Within rev-vdW-DF2, the band of the C-C stretch of CH bonded to two C (mixed with the bend of CH bonded to two C; bend of CH bonded to two C and two Co; the 3rd highest in wavenumber of 4 such; one mode per cell) at the reacting site after the step aniline → NHPh* + H* (aniline dissociates at a bond to H) on pristine Co(0001) slab (simulation cell of 0.8 nm²) (remark: such values missed their lab check in r2SCAN+rVV10; the product may have lower forms) is found to have a harmonic frequency of 978 1/cm.

Within optB86b-vdW on r2SCAN geometries, vanadium substituting for Ni in NiAl in Pm-3m, cubic (remark: not checked against measurements) is found to have a solution energy of V relative to bulk V and bulk Ni of 1.79 eV.

A W interstitial defect in zinc blende GaAs (charge +1, spin 1/2, about C3v symmetry, nucleus: As with 4 Ga at 2.46 to 2.50 Å and 1 W at 2.89 Å, 2.89 Å from the atom with the most spin, mean of 3 alike) was studied in DD-PBE0 on HSE06 geometries, where its CQ(⁷⁵As) equals 68.7 MHz and its local spin population from Voronoi analysis equals 0.001 electrons.

Within optB88-vdW//rev-vdW-DF2, acac adsorbed on Al-terminated Ni2Al3(10-11) (acac: acetylacetonate) (remark: the same calculation in rev-vdW-DF2 missed its lab check) is found to have a ΔE_form with CH4, H2O and H2 gases as the energy reference of 1.80 eV.

Within HSE06 on r2SCAN geometries, SrF2 in Fm-3m, cubic (fluorite, sheared on the (111) plane in the [11-2] direction, all other stresses relaxed to zero) (remark: past the first instability in r2SCAN; on a coarse k-mesh that may miss the band edges) is found to have a band gap at the r2SCAN maximum stress of 7.52 eV.

An ordered monolayer of the carboxylic acid C7H6O2 (R-COOH → RCOO* + ½ H2, R = phenyl) on clean (001) surface of tetragonal, β-Mo2N-structured W2N (areal density 3.64 nm⁻², 2-molecule supercell) was studied in r2SCAN+rVV10 on rev-vdW-DF2 geometries (remark: not checked against measurements), where its Φ_bare equals 3.92 eV.

Within r2SCAN+rVV10, a neutral Sb atom on N's site in clean GaN(10-10) (1.32 nm² cell) is found to have a Sb Bader charge, top atomic layer of -0.39 e, a Bader charge of the Sb atom in the fourth atomic layer of -0.67 e and a Bader charge of the Sb atom in the sixth atomic layer of -0.69 e.

Within r2SCAN + transition-state theory with r2SCAN vibrations, Si vacancy in MoSi2 in I4/mmm (remark: this method missed its lab check on diffusion in compounds) is found to have a base-10 logarithm of the point-defect diffusivity (cm²/s) at 300 °C for migration within the basal plane of -7.1.

The band of the Zr-Cl stretch of Cl bonded to Zr (one mode per cell) at the reacting site after the step Hf-O-H* + ZrCl4 → Hf-O-ZrCl3* + HCl (earlier: HfCl4 binds at O-H and loses Cl as HCl, then H2O replaces the grafted group's Cl with OH, releasing HCl (three times)) on hydroxylated (101) face of α-cristobalite SiO2 with 4.9 OH nm⁻² present as single silanols (simulation cell of 1.6 nm²) was studied in DFT-PBEsol (remark: the product may have lower forms), where its ⟨d⟩ of the stretching bonds equals 2.422 angstrom.

A Cl atom (bonded to Ti; one of 2 alike) of intact adsorbed TiCl4 on pristine monoclinic HfO2(001) (at a coverage of 0.95/nm²) was studied in r2SCAN+rVV10 (remark: the surface is metastable, as it has a lower form; at best metastable, as a reacted form is lower), where its internuclear distance of the chlorine-titanium bond equals 2.20 angstrom and its height h above the top non-H atom of the adsorbate-free slab equals 2.7 angstrom.

Within DFT-r2SCAN, antipolar orthorhombic Pbca Hf0.5Zr0.5O2 with cation fractions of 6.25% yttrium and 6.25% tantalum (εxx = εyy = +2% referred to the polar phase's (001) plane, this phase's own lowest-energy orientation, one SQS realization, Hf14Zr14Y2Ta2O64) (remark: not checked against measurements) is found to have a calculated band gap (counting any defect levels) of 4.09 eV.

A Ga atom (neighbours O at 1.86, 1.90 and 1.91 Å; H at 1.54 Å; nearest metal Zn at 3.09 Å; 1.54 Å from the defect) at interstitial H (charge -1; as H on metal; nearest metals Ga at 1.5 Å, Ga at 2.7 Å, Ga at 2.8 Å, Ga at 3.2 Å and Zn at 3.4 Å) in Ga-Zn-O in the amorphous phase (Ga:Zn at. ratio 5:1) was studied in HSE06 on r2SCAN geometries (remark: such values missed their lab check; a learned potential made the glass; usually not the lowest form at this charge), where its C_Q (e²qQ/h) of ⁷¹Ga equals -28.5 MHz and its asymmetry ηQ of the quadrupole coupling tensor equals 0.46.

the SiBrN(CH3)2/HfSi(210) adsorption system (Si-terminated surface, crystal axes chosen so that b < c < a) was studied in rev-vdW-DF2, where its shortest N–Hf bond length between adsorbate and surface equals 2.44 angstrom, its shortest Si–Hf bond length between adsorbate and surface equals 2.54 angstrom, its minimum Si(ads)-Si(surf) bond distance equals 2.72 angstrom, its shortest Br–Hf bond length between adsorbate and surface equals 2.85 angstrom, its length of the longest C-N bond within the adsorbed species equals 1.49 angstrom and its N–Si bond length in the adsorbate equals 1.85 angstrom.

Within r2SCAN+rVV10, the reaction Ti-O + HF → Ti-F + H-O of one molecule with one Ti-O bond in SrTiO3 in non-crystalline form (Ti–O scission at a site chosen as representative, 1.8 Å bond, target Ti bound to 4 O, leaving-group O shared by 1 Ti and 3 Sr at 109°, 114° and 124° to the cleaved bond) (remark: a learned potential made the glass; other bonds change too; the molecule falls apart with no barrier; the attacked bond doesn't fully break) is found to have a ΔE_ZPE for the reaction (starting from the free gas and the empty glass) of 0.12 eV.

Within DFT-HSE06, a defect pair of an O vacancy and Ca substituting for Ga in monoclinic Ga2O3 (charge 0, spin 1/2, on the O site with 3 Ga at a mean 1.91 Å and the Ga site with 6 O at a mean 2.00 Å, about C1 symmetry, nucleus: O with 3 Ga at 1.85 to 1.97 Å, 3.28 Å from the atom with the most spin) (remark: this charge is never the stable one) is found to have a ¹⁷O A-tensor eigenvalue of smallest magnitude of -11.8 MHz, an intermediate-magnitude principal value of the ¹⁷O hyperfine tensor of -11.9 MHz, a ¹⁷O principal hyperfine coupling constant (largest in magnitude) of -17.9 MHz and a core-polarization contribution to the ¹⁷O isotropic hyperfine coupling constant of 1.30 MHz.

Within r2SCAN with semicore states, an O atom (bonded to 2 In and 2 Ga at 1.90 to 2.44 Å) in amorphous In-Ga-Zn-O (In:Ga:Zn = 1:4:1) (quenched, defect-free, sample ID 7) (remark: such values missed their lab check; a learned potential made the glass) is found to have a ¹⁷O C_Q of 3.64 MHz.

Within RPBE on rescaled PBEsol geometries, the {100}-microfaceted close-packed step (A step) on the (111) surface of Ni in Fm-3m, cubic (vicinal model: unreconstructed (557), single-height steps, terrace width = 12.0 Å) (remark: such dipoles came out smaller than the few measured ones) is found to have a step dipole per period along the edge (positive values lower the work function) of 0.123 D.

Re substituting for Zr in ordered Hf0.5Zr0.5O2 in P-1, triclinic (atomically ordered alloy) was studied in DFT-HSE06, where its emission linewidth at 300 K for hole capture by the 0 charge state equals 0.74 eV.

Within RPBE//rev-vdW-DF2, the reaction Al(CH3)* → Al* + CH3* on Al-terminated γ-TiAl(110) precovered with 11.0 C per nm² (A = 1.37 nm²) (remark: the layer has a lower arrangement that the search missed; the saddle has no imaginary mode on a rigid slab; the surface itself rearranges; counts from the reactant's rearranged layer; may include a further rebuilding of the surface) is found to have a change in apparent activation energy relative to the clean surface, both measured from the gas phase of -0.66 eV.

An N atom (bonded to 1 H at 1.02 Å and 2 Si at 1.69 to 1.72 Å; 2.8 Å from the defect's centre; 2.8 Å into the amorphous Si3N4 from the interface at the metal face (0001) of Al0.25Ga0.75N) at an N dangling bond (backed by two Si and one Ga) (charge -1; 1.1 Å into the amorphous Si3N4 from the interface at the metal face (0001) of Al0.25Ga0.75N) in a stack of Al0.25Ga0.75N capped with Si3N4 on its polar surfaces was studied in HSE06 ΔSCF (remark: atoms' shifts narrowly missed their lab check; one small model of the interface; includes this model's interface dipole), where its N 1s core-level shift relative to the mean binding energy inside defect-free Al0.25Ga0.75N equals -0.35 eV.

Within transition-state theory on RPBE, a single Pt adatom at an A step (with a square microfacet) of Zn(0001) (remark: the same calculation in r2SCAN+rVV10 missed its lab check on barriers; the adatom is metastable, as it's lower once it enters or rearranges the surface; probably depends on the cell's size; the prefactor is assumed, and may be tenfold off) is found to have a hopping rate per path along the step edge, at its foot, at 25 °C of 9.7e+10 s⁻¹ and a hopping rate per path along the step edge, at its foot, at 100 °C of 2.8e+11 s⁻¹.

A defect pair of C on a lattice site and Bi on a lattice site in Ge-I (at the measured lattice, charge 0, spin 1/2, about C3v symmetry, nucleus: Ge with 4 Ge at 2.43 to 2.45 Å, 6.61 Å from the atom with the most spin, mean of 3 alike) was studied in DFT-HSE06 (remark: the isotropic part lacks core polarization), where its isotropic ⁷³Ge hyperfine constant equals -6.39 MHz and its ⁷³Ge axial hyperfine parameter b (defined by A∥ = a + 2b) equals -0.63 MHz.

The reaction AlCH3(g) + H* → AlH(CH3)* (insertion in a surface bond) at a surface Ga atom on GaN(0001) surface with hydrogen adatoms (H on 3 of every 4 surface atoms, 1.05 nm² slab cell) was studied in r2SCAN+rVV10, where its d(Al–Ga) at the TS (bond formed) equals 2.67 angstrom, its d(Al–H) at the TS (bond formed) equals 1.59 angstrom, its TS bond length of the Ga–H bond that is cleaved equals 2.19 angstrom and its lower bound on the imaginary frequency of the transition state equals 624 1/cm.

Within harmonic transition-state theory on optB88-vdW//rev-vdW-DF2, the SiH4* → SiH3* + H* step on Ni/Si-terminated NiSi(111) carrying 1.3 preadsorbed N,N'-diisopropylacetamidinate (iPr-amd) ligands per nm² (1.54 nm² cell, iPr-amd: N,N'-diisopropylacetamidinate) (remark: the same calculation in rev-vdW-DF2 missed its lab check on clean surfaces' barriers; no saddle was found on the path) is found to have a base-10 logarithm of the per-site reverse rate constant in s⁻¹ at 300 °C and unit coverages of 1.5.